Calculated properties

## LaMg3InAs4 in P63mc
r2SCAN+rVV10 results
density ρ: 4.46 g/cm³
energy above the convex hull of competing phases: 32 meV atom⁻¹
cohesive energy (E_coh): 3.62 eV atom⁻¹